First-principles data

| compound | system | method | Sc(3d) character of the attached electron's orbital at the anion's equilibrium geometry [%] | C(2p) character of the attached electron's orbital at the anion's equilibrium geometry [%] | Sc(4s) character of the attached electron's orbital at the anion's equilibrium geometry [%] | proportion of the added electron's orbital lying outside the occupied shells of the free atoms at the optimized anion geometry [%] | √⟨r²⟩ of the excess-electron orbital at the anion's equilibrium structure [Å] |
|---|---|---|---|---|---|---|---|
| gaseous ScCp2Br | name: bromobis(cyclopentadienyl)scandium | ωB97M-V//ωB97X-D3(BJ) | 64 | 11 | 11 | 14 | 1.7 |